First-principles data

According to r2SCAN+rVV10, antipolar orthorhombic (Pbca) ZrO2 (clamped to the polar phase's (111) plane at +1% biaxial strain, in its own lowest orientation) has a mean Bader net atomic charge on zirconium of 2.69 e and a mean Bader net atomic charge on oxygen of -1.35 e.